CoRuZrSc (F-43m), (110) facet, 4.5 Å thick film; BEEF-vdW; density of states within about 0.2 eV of the Fermi energy 0.795 states/eV per atom
Rb2PdSe2 (Immm), neutral Se interstitial, 35-atom cell, from the pure elements; SevenNet-l3i5+D3(BJ) (machine-learned potential); formation enthalpy 0.52 eV
RhSr₂, (111)-oriented film, ca. 8 Å thick, outermost strontium exchanged for calcium; hybrid DFT (HSE06) (remark: doubtful: this k-mesh is coarse for a metal); electron work function 2.73 eV
Sc2InN3 (Cmcm); hybrid DFT (HSE06); unit-cell parameter a 4.549 Å; length of lattice vector b 13.62 Å; cell length c 4.540 Å; D_calc 5.827 g cm⁻³; mean nearest-neighbour (NN) spacing 2.225 Å; smallest interatomic separation 2.188 Å
AlYCO (R-3m), (11-20) facet, 6.9 Å thick film; r2SCAN+D3(BJ)-ATM; electron affinity 1.83 eV
Al₂PbSrO₆ (Fm-3m); PBEsol+D3(BJ); bulk modulus 171 GPa
V₃S₂ (I4/mmm); r2SCAN+D3(BJ); volume per atom 14.3 Å³ per atom
AgTi, (101)-oriented film, ca. 14 Å thick, outermost silver exchanged for copper; DFT (PBEsol); mean nearest-neighbour (NN) spacing 2.722 Å; thickness t measured between outermost atomic centres 12.24 Å; distance from a substituent to the closest unsubstituted atom of the slab 2.599 Å
VCa₂O₄, (010)-oriented film, slab thickness of about 14 Å, indexed in the ordered cell, Ca atoms nearest the surface replaced with Pb; HSE12s; total magnetic moment per atom 0.14 μB/atom
GaCuZr (F-43m), (110) facet, 6.3 Å thick film; DFT-LDA; density of states within about 0.2 eV of the Fermi energy 0.849 states/eV per atom
TlMnCl3 (Pnma), (010) surface, 5.6 Å film; hybrid DFT (HSE06); specific surface energy 0.17 J m-2
ordered In₀.₆₂₅Ga₀.₃₇₅P₀.₇₅Sb₀.₂₅ (Fmm2); DFT (r2SCAN); unit-cell parameter a 8.307 Å; length of lattice vector b 16.69 Å; cell length c 11.80 Å